Simulation summary

According to r2SCAN+U, MgCo4O8 (C2/m, #12) has a m*h,a of 2.6 m_0, a mh* (⊥ ab plane) of 4.4 m_0 and a hole mass along the b-axis of 6.8 m_0.